rev-vdW-DF2 gives Ti6Ru7Al16 (space group No. 225) an average DOS within approximately ±0.4 eV of the Fermi level of 0.761 states/eV per atom. HSE06 hybrid DFT predicts that Si substituting for P in KMoPO5Cl (space group P4/nmm) (1 in 4) has a calculated largest gap near E_F of 2.072 eV, a calculated energy separation between the highest filled and lowest empty states of 0.176 eV and a total spin moment m_s of the cell of 3 Bohr magnetons. r2SCAN meta-GGA gives the PdGa3 (100) surface (space group No. 63) (thickness t = 5.1 Å) a nearest-neighbor distance averaged over all atoms of 2.471 Å, a separation of the film's two opposite outermost atomic planes of 3.356 Å and a shortest interatomic contact of 2.423 Å. PET-MAD-S 1.6 (machine-learned potential) gives In2ZnN (space group No. 63) an incompressibility of 81 GPa. PBEsol+D3(BJ) predicts that a neutral Mg-on-In antisite (next to 1 Al, 4 In and 7 Mg) in Mg5In6Al (space group No. 71) (36-atom supercell, elemental reference states) (remark: doubtful: it includes the strain energy of another functional's geometry) has a formation enthalpy of 0.08 eV. HSE06 hybrid DFT gives ScInZnSe3 (space group No. 11) a calculated energy gap of 1.54 eV. PET-OMat-S+D3(BJ) (machine-learned potential) predicts that ordered Mg0.2Cd0.8S (space group No. 119) has an incompressibility of 58 GPa. r2SCAN meta-GGA gives FeCo2Ni2 (space group No. 166) a magnetic moment of 1.55 μB per atom.